gahnite (zinc aluminate) by SevenNet-0 (machine-learned potential) → ΔH_f -2.7 eV atom⁻¹ [experiment: formation enthalpy -493.6 kcal/mol (gahnite, 298 K)]
Sr5Ba3Si16 [No. 6] by DFT-LDA (remark: doubtful: it includes the strain energy of another functional's geometry) → ΔH_f -0.3 eV atom⁻¹
Li3NbO4 [Imm2] by WC → ΔH_f -2.3 eV atom⁻¹
Al3PtZr2 [No. 65] by r2SCAN meta-GGA → ΔH_f -0.7 eV atom⁻¹
TaVC2 [No. 99] by r2SCAN meta-GGA → ΔH_f -0.6 eV atom⁻¹
Ga2InZnLa [No. 44] by HSE06 hybrid DFT → ΔH_f -0.5 eV atom⁻¹
Sc2CH2 [No. 164] by HSE06+D3(BJ) → ΔH_f -0.8 eV atom⁻¹
NbMoSe2Te2 [P3m1] by r²SCAN+rVV10 → ΔH_f -0.6 eV atom⁻¹
MoNbHf [No. 74] by OFR2 (remark: doubtful: it includes the strain energy of another functional's geometry) → ΔH_f -0.1 eV atom⁻¹
In5PBi2Sb2 [No. 12] by DFT (PBEsol) → ΔH_f 0.0 eV atom⁻¹
CuAgF6 [No. 148] by DFT (PBEsol) → ΔH_f -1.2 eV atom⁻¹
HgRu3SiGe [No. 139] by HSE06 hybrid DFT → ΔH_f -0.3 eV atom⁻¹
Mn3Be3Se4Te2 [No. 156] by DFT-LDA (remark: not the ground state; doubtful: it includes the strain energy of another functional's geometry) → ΔH_f -0.1 eV atom⁻¹
Tl4As3Bi [No. 215] by GAM → ΔH_f 0.2 eV atom⁻¹
CaB2TiO6 [R-3c] by r2SCAN meta-GGA → ΔH_f -3.0 eV atom⁻¹
BiLaCaTe [No. 160] by r2SCAN meta-GGA → ΔH_f -1.6 eV atom⁻¹
CoMnS2 [No. 115] by RPA@PBEsol (remark: doubtful: it includes the strain energy of another functional's geometry) → ΔH_f -0.5 eV atom⁻¹
OsCa2O6 [No. 147] by RPA@r²SCAN → ΔH_f -2.0 eV atom⁻¹
Ir3Pt3V2 [No. 187] by HSE06 hybrid DFT (remark: doubtful: it includes the strain energy of another functional's geometry) → ΔH_f -0.5 eV atom⁻¹
Pd5TiP [No. 123] by PET-OMat-S (machine-learned potential) → ΔH_f -0.6 eV atom⁻¹
Sc2ZrPdCu2Al3 [Amm2] by PET-OMat-S (machine-learned potential) → ΔH_f -0.6 eV atom⁻¹
niobium monocarbide [No. 63] by r²SCAN+SOC → ΔH_f -0.3 eV atom⁻¹ [experiment: NbC (NaCl type, Fm-3m): formation enthalpy -138.2 kJ/mol]
Fr2Na3Cl5 [C2/m] by DFT (PBEsol) → ΔH_f -1.9 eV atom⁻¹
Ni2In-type calcium hydride, starting from the Cmcm structure by r2SCAN meta-GGA → ΔH_f -0.6 eV atom⁻¹ [experiment: CaH2 (Pnma): formation enthalpy -186.2 kJ/mol (298 K)]